When [TaO(C2H4NO2)(OH)3]⁻ + H2O = [TaO(C2H4NO2)(OH)4]²⁻ + H⁺ (aqueous) (ligand, in any protonation state: glycinate) is calculated with ωB97M-V/SMD//B3LYP-D4 with 12 explicit outer waters plus a DLPNO-CCSD(T) correction found without them (remark: the same calculation in ωB97M-V/SMD missed its lab check; the method's mean absolute error on like measurements is 1.9 log units), the pKa value at 25 °C is 12.6.